Calculated properties

At the PBE+D3(BJ) level, a neutral zinc antisite on the tin site in stannite SnZnCu2S4 (vs. pure elements, 32 atoms/cell) (remark: doubtful: it includes the strain energy of another functional's geometry) shows an energy of formation of -0.05 eV.
According to r2SCAN, a neutral Si vacancy (next to 1 Si and 3 Sn) in SnSi2 [P3m1] (24-atom cell, Sn-rich) (remark: doubtful: it includes the strain energy of another functional's geometry) has an energy of formation of 2.04 eV.